DFT results

Within DD-r2SCANH, HfSnO4 in Cmmm (-4.5% biaxial strain in the (001) plane, other dimensions held) is found to have a calculated band gap of 5.85 eV.